| Formula | Space group | System | Theory | Remark | Result |
|---|---|---|---|---|---|
| InGaAl4P6 | P3m1 | neutral Al vacancy (site 4 of 4), 48-atom cell, from the pure elements | r2SCAN+D4 | - | defect formation enthalpy ΔH_f 5.2 eV |
| MgAu4Zn2Al | R-3m | - | DFT (PBEsol) | - | bulk elastic modulus 124 GPa |
| SiP | P-3m1 | v(Si)⁰ center, in the phosphorus-rich limit, using a cell of 36 atoms | rVV10 | - | defect formation enthalpy ΔH_f 2.2 eV |
| HfNbAg | P4/nmm | (100) surface, 6.8 Å film | r2SCAN+SOC | - | vacuum work function 3.7 eV |
| Pb3Sn2SSe4 | I4/mmm | - | optB88-vdW | doubtful: it includes the strain energy of another functional's geometry | formation energy -0.6 eV/atom |
| CsRb4Br5 | I4/mmm | (110) slab, 13.9 Å thick | mBEEF | - | electron affinity χ 1.2 eV |
| Ba2AgZn4Ge3 | P-4m2 | In(Ag) center, 1 in every 4 substituted | r2SCAN+SOC | - | electronic DOS in a window of about ±0.4 eV centered on the Fermi energy 0.294 states/eV per atom |
| MgPb2Sn2Se5 | Imm2 | (100) slab, 8.3 Å thick | DFT (PBEsol) | - | electron affinity χ 3.6 eV |
| Mn2Co3Al | Cmmm | (100) slab, 7.9 Å thick | r2SCAN+rVV10 | - | surface energy per unit area 2.7 J m⁻² |
| ZrPtSi2 | Cmcm | Ga(Si) center (3-fold site), 1 in every 36 substituted | SevenNet-l3i5 (machine-learned potential) | - | energy of substitution 0.2 eV |
| elpasolite K2NaFeF6 | - | v(Na)⁰ center, 40-atom supercell, elemental reference states | optPBE-vdW | - | defect formation enthalpy ΔH_f 4.9 eV |
| Cu4Si2Te5Se | P1 | - | HSE06 hybrid DFT | - | mixing energy relative to Cu2SiSe3 and Cu2SiTe3 in the Cc structure 21.25 meV/atom |